Formula & System & Method & Remark & net Bader charge of the hafnium atom in the ground state [e] & Q$_{Bader}$ of Hf (final state, incl. core-hole charge) [e] & Bader electrons gained by the adsorbate upon core-hole creation (overestimates the charge transfer) \\
\hline
HfO$_2$(001) (monoclinic, aminated, 3.8 bridging NH$_2$ + 3.8 bridging OH per nm²) & Hf atom (in Cl3Hf; bonded to 3 Cl, and to N and 2 O of the surface) of the adsorbed product of the step N-H* + HfCl4 → N-HfCl3* + HCl, at a coverage of 0.95/nm² & r2SCAN on r2SCAN+rVV10 geometries & the surface is metastable, as it has a lower form; the product may have lower forms & 2.46 & 2.50 & 0.45 \\